Simulation summary

Al1 H12 N1 Si3 (R3m, No. 160)
functional: r²SCAN+rVV10
mean electron mass: 1.17 m_e

C24H12B2N4S4 (P-1, No. 2), at 0.5 GPa
functional: r²SCAN+D3(BJ)
lowest optical phonon at the zone centre (negative if imaginary): 36.65 cm⁻¹

Al1 K1 Te2 (P42/m, No. 84), -1.5% biaxial strain in the (001) plane
functional: SOGGA
volume: 44.6 Å³/atom

Fe1 Ir3 (Pm-3m, No. 221), +1.6% uniaxial strain along [001]
functional: PBEsol+SOC
density of states within about 0.4 eV of the Fermi level: 1.093 states/eV per atom
largest spin moment on one atom: 2.258 μB
largest orbital moment on one atom, in size: 0.109 μB

Fe2Te3O12 (P21/c)
functional: r2SCAN
remark: not the ground state
volume: 15.2 Å³/atom

Cu1 O2 (P42/mnm, No. 136)
functional: SevenNet-0 (machine-learned potential)
remark: doubtful: it includes the strain energy of another functional's geometry
energy of formation: -0.13 eV/atom

Pd5Ag2Bi (I4/mmm)
functional: PET-MAD-S 1.6 (machine-learned potential)
energy of formation: -0.17 eV/atom

As1 Cr2 (Fm-3m, No. 225)
functional: HSE06
remark: not the ground state; doubtful
bulk modulus: 73 GPa